DFT results

When tellurium on a phosphorus site at an antiphase domain boundary lying on (110) in GaP (gallium monophosphide) (F-43m, #216) (after sliding sideways from the ideal structure, charge +1, relative to its site in the bulk) is calculated with HSE06 on r²SCAN geometries (VASP) (remark: not checked against measurements; the reference site may not be converged), the E_site at d = 1.0 Å from the fault center (neighbors: 1 P, 3 Ga) is 0.292 eV, the relative energy of the site adjacent to 4 gallium atoms at a distance of 2.9 Å from the middle of the fault is 0.061 eV and the relative energy of the site adjacent to 4 gallium atoms at a distance of 4.8 Å from the middle of the fault is -0.013 eV.
We ran PBE0-D3(BJ) on the gas-phase reaction Al(iPr-amd)I2 → AlI2 + iPr-amd (iPr-amd: N,N'-diisopropylacetamidinate) (remark: not checked against measurements) and found that its molar enthalpy of reaction at 298 K is 496.5 kJ mol⁻¹ and its reaction entropy at 298 K and 1 bar is 210 J/(mol K).
When the reaction cyclo[CH(SiI)CHCHCHCH]* → cyclo[CH(Si)CHCHCHCH]* + I* on Sc/Si-terminated ScSi(010) (axes c < a < b) is calculated with RPBE//rev-vdW-DF2 (remark: not checked against measurements; the program warned about an electronic state), the ΔE_rxn (species adsorbed separately) is -1.34 eV.
When the gas-phase dissociation SnS2 → SnS + S is calculated with B2GP-PLYP-D3(BJ)//ωB97X-D3(BJ) (remark: not checked against measurements), the BDE(0 K) is 2.29 eV.
When a Ga atom (bonded to 4 O; 3.94 Å from the defect) at an O vacancy (charge 0; the missing O was bonded to 1 In and 3 Ga; nearest metals Ga at 1.3 Å, In at 2.2 Å, Ga at 2.4 Å, Ga at 3.0 Å and In at 3.5 Å) in amorphous indium-gallium oxide (1:5 In:Ga) is calculated with DFT-r2SCAN (remark: not checked against measurements; a learned potential made the glass; with the core hole its sign may differ), the initial-state Ga 1s binding energy relative to the average for gallium in the defect-free film is 0.21 eV and the initial-state gallium 1s core-electron binding energy minus that of the same atom without the defect is 0.05 eV.
We ran r²SCAN-D4//ωB97X-D3(BJ) on the dissociation of BF2Br into BFBr and F in the gas phase (remark: not checked against measurements) and found that its BDE(0 K) is 7.00 eV.
We ran DFT-r2SCAN on an O atom (bonded to 3 Zn; to 4 Zn without the defect; 1.67 Å from the defect) at interstitial H (charge -1; as a hydroxyl; nearest metals Zn at 2.3 Å, Zn at 2.4 Å, Zn at 2.5 Å, Zn at 2.7 Å and Zn at 2.9 Å) in amorphous indium-zinc oxide (1:3 In:Zn) (remark: not checked against measurements; a learned potential made the glass; it may ionize in a larger cell; metals trap two of the electrons, and in HSE06 such forms are almost never as stable as charge +1; includes a lasting rearrangement of the glass; without the cell's charged background, about 0.2 eV higher per unit of positive charge; with the core hole its sign may differ) and found that its initial-state O 1s binding energy relative to the average for oxygen in the defect-free film is -0.31 eV and its initial-state oxygen 1s core-electron binding energy minus that of the same atom without the defect is 0.07 eV.
We ran harmonic transition-state theory on rev-vdW-DF2 on the reaction Al(CH3CH(CH2)CH3)2* + Ta(CH3)3Cl2* → Al(CH3CH(CH2)CH3)2Cl* + Ta(CH3)3Cl* on Al-terminated Al3Ta(110) (remark: this method missed its lab check on barriers; a pose with a barely broken bond is lower; further bonds break past the saddle) and found that its common logarithm of the rate constant of the back reaction in s⁻¹ per site, at 300 °C and unit coverages is -2.5.
When the band of the symmetric C-H stretch of CH2 bonded to two C (mixed with the symmetric C-H stretch of CH3 bonded to O; one mode per cell) at the reacting site after the step O-H* + Si(nPr)(OMe)3 → O-Si(nPr)(OMe)2* + MeOH on amorphous SiO2 surface carrying 4.1 × 10¹⁴ OH/cm² (1.5 nm² cell) is calculated with r²SCAN+rVV10 (remark: not checked against measurements; one small patch, and a learned potential made the glass; the product may have lower forms), the IIR per cell (E ⊥ surface) is 5.9 km/mol.
When polar orthorhombic HfO2 with both Sn substitution (3.12% of cation sites) and uncompensated O-site vacancies (1.56% of O sites) (stress-free, one quasi-random Hf31SnO63 cell, single domain, axis 1 the long one and 3 along the polarization as counted from fluorite) is calculated with r²SCAN+rVV10 (remark: not checked against measurements), the d33 is -1.8 pm/V, the d31 is -2.9 pm/V, the d32 is -2.3 pm/V, the d15 is -2.9 pm/V, the d24 is 6.7 pm/V and the effective d33,f of a film clamped by its substrate, along c is -3.34 pm/V.
We ran RPBE ΔSCF on r²SCAN+rVV10 geometries on an In atom (bonded to 3 C and N) of gaseous (3-dimethylaminopropyl)dimethylindium (InMe2(dmp)) (isolated molecule) (remark: its lab check passed, but lacked some of these elements; its calibration, in a metal, may not carry over) and found that its In 3d5/2 ionization potential (IP, relative to vacuum, aligned to one experimental line) is 449.08 eV.
When the gas-phase dissociation SnH2Et2 → SnH2Et + C2H5 is calculated with CCSD(T)//ωB97X-D3(BJ) (remark: not checked against measurements), the BDE(0 K) is 2.79 eV.
We ran RPBE on r²SCAN+rVV10 geometries on single Ni adatom on a free-standing pristine 1T-TiS2 monolayer (remark: not checked against measurements) and found that its permeation barrier across the sheet, referenced to the landing site is 2.05 eV.
When an O atom (neighbours In at 2.10 Å (which has 6 O), In at 2.11 Å (6 O), Zn at 2.20 Å (4 O), Zn at 2.22 Å (4 O); 2.58 Å from the defect) at interstitial H (charge -1; as H on metal; nearest metals Zn at 1.7 Å, Zn at 1.8 Å, Zn at 1.9 Å, In at 3.3 Å and In at 3.3 Å) in a-InGaZnO (In:Ga:Zn = 5:1:3) is calculated with HSE06 ΔSCF on r²SCAN geometries (remark: not checked against measurements; a learned potential made the glass; usually not the lowest form at this charge; without the cell's charged background, about 0.2 eV higher per unit of positive charge), the O 1s core-level shift (CLS) from the mean O binding energy in the pristine film is -0.79 eV.
When Ta2Te3 (C2/m) (r2SCAN structure, axes b < c < a) is calculated with r²SCAN + Boltzmann transport with a constant mean free path (remark: this method missed its lab check; without dispersion, so weakly bound layers or chains may lie too far apart; so anisotropic that a polycrystal's value can lie far from the mean), the ordinary ⟨RH⟩ (295 K, B → 0, orientation average) is -12.0 ×10⁻¹⁰ m³/C.
We ran HISS on a stack of nitrided SiO2 on Si(110) (interface 1) (remark: one small model of the interface; the same calculation in HSE06 missed its lab check) and found that its valence-band offset between Si and amorphous SiO2, positive when the Si VBM is higher is 3.94 eV and its E_CBM(a-SiO2) − E_CBM(Si) is 3.19 eV.
We ran r²SCAN on r²SCAN+rVV10 geometries on a W atom (in Cl3W; bonded to 3 Cl, and to 3 Ru of the surface) of reacted WCl5 (split into Cl3W (on Ru) and 2 × Cl (on Ru)) on adsorbate-free Ru(0001) (coverage 0.99 per nm²) (remark: other products may be lower) and found that its net Bader charge of the tungsten atom in the ground state is 1.43 e, its q_Bader(W) with the core hole (hole charge included) is 0.99 e and its adsorbate's uptake of Bader electrons in response to core ionisation (overstates the charge transfer) is 1.30.
When Mo migration by the vacancy mechanism in Mo2N (I41/amd) (self-diffusion, rich limits set by the pure elements or spontaneous vacancies, ignoring other compounds) is calculated with PBEsol on r²SCAN geometries (remark: the same calculation in r2SCAN missed its lab check; the host's order may not be its lowest; the perfect host can distort, which makes this less sure; a lower path may be missing; diffusion in real samples may be far faster), the Ea for diffusion, equilibrium cv, Mo-rich is 2.96 eV and the Ea for diffusion, equilibrium cv, N-rich is 2.66 eV.
We ran DFT-r2SCAN on an extra ruthenium atom in organosilicate glass (SiCOH) in which every Si bears one methyl group (charge 0, mean over cells' lowest sites) (remark: the glass is a bond-switching model) and found that its Bader charge on the Ru atom is 0.10 e and its net spin magnetization is 0 μB.
We ran DFT-PBEsol on wurtzite gallium mononitride (P63mc, #186) and found that its smallest eigenvalue of the on-site force-constant matrix of Ga is 17.7 eV/Å², its Ga self-force constant in the principal direction of intermediate stiffness is 18.4 eV/Å² and its largest eigenvalue of the on-site force-constant matrix of Ga is 18.4 eV/Å².
We ran PBE0-D3(BJ)//ωB97X-D3(BJ) on the gas-phase dissociation SnMe(NMe2)3 → SnMe(NMe2)2 + NMe2 (remark: not checked against measurements) and found that its BDE(0 K) is 2.34 eV.
We ran binary-encounter-Bethe (BEB) theory on Hartree-Fock orbitals with an ωB97M-V threshold on gaseous S(O)H2 (name: dihydridooxosulfur) (remark: not checked against measurements) and found that its electron-impact ionization rate constant (Maxwellian EEDF, Te = 2 eV) is 1.1e-16 m³/s, its electron-impact ionization rate constant (Maxwellian EEDF, Te = 3 eV) is 9.2e-16 m³/s, its electron-impact ionization rate constant (Maxwellian EEDF, Te = 5 eV) is 6.2e-15 m³/s and its electron-impact ionization rate constant (Maxwellian EEDF, Te = 10 eV) is 3.4e-14 m³/s.
We ran DFT-PBEsol on the band of the rock of CH3 bonded to Si (mixed with the wag of SiH2 bonded to C and Si; Si-C stretch of CH3 bonded to Si; the lower in wavenumber of 2 such; one mode per cell) at the reacting site after the step SiH3CH3(g) → SiH2CH3* + H* (at two bonded surface atoms (bare Si and bare Si)) on otherwise H-saturated Si(110) surface (1.3 nm² cell) (remark: the product may have lower forms) and found that its harm. freq. is 641 cm⁻¹.
When gaseous Si(O)H2 (name: dihydridooxosilicon) is calculated with ωB97X-D3(BJ), the mode 1 harmonic frequency (6 modes sorted low to high) is 700 cm⁻¹, the mode 2 harmonic frequency (6 modes sorted low to high) is 723 cm⁻¹, the mode 3 harmonic frequency (6 modes sorted low to high) is 1018 cm⁻¹, the mode 4 harmonic frequency (6 modes sorted low to high) is 1261 cm⁻¹, the mode 5 harmonic frequency (6 modes sorted low to high) is 2261 cm⁻¹ and the mode 6 harmonic frequency (6 modes sorted low to high) is 2267 cm⁻¹.
We ran DFT-r2SCAN on a Ga vacancy with added 2 H near the interface of amorphous SiO2 on amorphous InGaZnO4 (model 2) (2.4 Å into the amorphous InGaZnO4 from interface 1) (remark: one site in one model; includes a wider rearrangement of the stack; not checked against measurements) and found that its EB (bound if positive) relative to 2 separate interstitial H atoms at 5.0 Å in a-InGaZnO4, for EF = E_VBM(a-InGaZnO4) is 0.10 eV and its dissociation energy into 2 separate interstitial H atoms 5.0 Å into amorphous InGaZnO4 (positive if bound), Fermi level at midgap in amorphous InGaZnO4 is 1.50 eV.
When the reaction MoF* → Mo* + F* on Mo(321) precovered with 5.4 F per nm² (1.11 nm² cell) is calculated with rev-vdW-DF2, the Mo-F separation at the saddle point for the dissociating bond is 2.68 angstrom, the ν‡ (magnitude of the imaginary frequency, fixed slab) is 70 cm⁻¹, the transition-state net Bader charge of the adsorbate is -0.66 e and the zero-point energy contribution to the forward activation barrier is -0.02 eV.
We ran r²SCAN molecular dynamics on the N recoil in Si3N4 (trisilicon tetranitride) (β-Si3N4 structure, on a threefold axis, bonded to 3 Si, 182-atom cell at 0 K, kicked about 3° off the line of one of its bonds, away from that neighbour, 58° from pointing at a bonded neighbour, 92° from the c axis, on a line that passes 1.2 Å from the N atom 2.5 Å ahead) (remark: not checked against measurements) and found that its Ed (any lasting lattice damage) is 16.4 eV and its displacement threshold energy Ed for creating a Frenkel pair of any atom is 16.4 eV.
We ran rev-vdW-DF2//r²SCAN+rVV10 on the reaction [C2H3O2]* + Ru(C6H6)(chd) → [C2H3O2]Ru(C6H6)* + chd (Ru(C6H6)(chd) = (benzene)(1,3-cyclohexadiene)ruthenium) at a full inhibitor layer of acetic acid (bound by AcOH → C2H3O2* + ½ H2; 5.6 per nm²), less one molecule per cell, on clean TiN(100) surface (1.78 nm² cell) (remark: not checked against measurements; from a constrained structure, not a true saddle; its electronic state is in doubt) and found that its ΔETS (vs. separated reactants) is 3.33 eV and its ΔE‡ (from the adsorbed state) is 4.22 eV.
We ran r²SCAN+rVV10 on monoclinic Hf0.5Zr0.5O2, space group P21/c, with Ce substituted on 12.5% of the cation sublattice (clamped to the polar phase's (001) plane at +2% biaxial strain, in its own lowest orientation, one quasi-random Hf14Zr14Ce4O64 cell) and found that its volumetric mass density is 7.752 g/cc and its ω_eff of the polar phonons is 327 cm⁻¹.
When slip by 1/2[1-11] on (110) in WSi2 (I4/mmm) (between atomic planes 2.27 Å apart) is calculated with LDA on r²SCAN geometries (remark: not checked against measurements), the γ_usf with in-plane atomic positions held fixed and relaxation along the plane normal is 2430 mJ/m².
When MoO2Cl adsorbed on Si-terminated t-MoSi2(112) is calculated with r²SCAN+rVV10//rev-vdW-DF2 (remark: the same calculation in rev-vdW-DF2 missed its lab check on binding energies; the surface itself rearranges), the harmonic Gibbs free energy of adsorption at 10 Pa and 200 °C is -3.70 eV, the harmonic Gibbs free energy of adsorption at 10 Pa and 300 °C is -3.40 eV and the harmonic Gibbs free energy of adsorption at 10 Pa and 400 °C is -3.11 eV.
When the (111) intrinsic stacking fault in BAs (boron monoarsenide) (F-43m, #216) (under 2% compressive biaxial strain in the plane) is calculated with DFT-r2SCAN (remark: not checked against measurements), the planar fault energy is 14.7 mJ/m².